DD-r2SCAN predicts that N_{i} in hafnium zirconate (space group Pc, no. 7) (net spin 1 μB at charge +2 and 0 μB at charge +1, in a metastable form at charge +1) (remark: such barriers missed their lab check, and real ones can be far lower) has a Marcus-theory energy barrier to electron capture, initial charge +2 of 1.09 eV.
DD-r2SCAN predicts that the (O_{i}–C_{i}) defect complex in 4H-carborundum (space group P63mc, no. 186) (net spin 1 μB at charge +1 and 0 μB at charge 0) (remark: other motions may carry the capture; such barriers missed their lab check, and real ones can be far lower) has a Marcus-theory energy barrier to electron capture, initial charge +1 of 0.09 eV.
DD-r2SCAN gives the (V_{Ga}–C_{As}) defect complex in zinc-blende gallium(III) arsenide (space group F-43m, no. 216) (net spin 1 μB at charge -1 and 2 μB at charge -2, in a metastable form at charge -1) (remark: may be a broken-symmetry spin state; the pair isn't bound at some charges; from an extrapolated curve; such barriers missed their lab check, and real ones can be far lower) a Marcus-theory energy barrier to electron capture, initial charge -1 of 1.12 eV, a height of the crossing point above the initial-state minimum in the configuration coordinate diagram, hole capture at q = -2 of 0.16 eV and a ΔEb for h⁺ capture (Marcus), initial charge state -2 of 0.08 eV.
HISS predicts that the (V_{Ge}–C_{Si}) defect complex in zinc-blende SiGe (an ordered alloy, net spin 0 μB at charge 0 and 1 μB at charge -1) (remark: the same atoms are lower as another defect; the spin is unsure; may be a broken-symmetry spin state; other motions may carry the capture; the carrier changes its orbital on the way; such barriers missed their lab check, and real ones can be far lower) has a Marcus-theory energy barrier to electron capture, initial charge 0 of 0.05 eV.
DFT-HSE06 gives the (V_{Ga}–Ca_{Ga}) defect complex in monoclinic gallia (on the Ga site with 4 O neighbours at a mean 1.84 Å and the Ga site with 6 O neighbours at a mean 2.00 Å, net spin 2 μB at charge 0 and 1 μB at charge -1) (remark: the same atoms are lower as another defect; such barriers missed their lab check, and real ones can be far lower) a Marcus-theory energy barrier to electron capture, initial charge 0 of 0.35 eV.